compound, system, method, remark, ¹⁷O quadrupole coupling constant (C_Q) [MHz]
a-InGaZnO4 (cooling rate 3 K/ps), "O atom (bonded to 2 Ga and 2 Zn; 3.62 Å from the defect) at interstitial H (charge +1; as a hydroxyl; nearest metals Zn at 2.4 Å, In at 2.7 Å, Zn at 2.9 Å, Ga at 3.0 Å and Zn at 3.0 Å)", HSE06 on r2SCAN geometries, such values missed their lab check; a learned potential made the glass; includes a lasting rearrangement of the glass, 4.86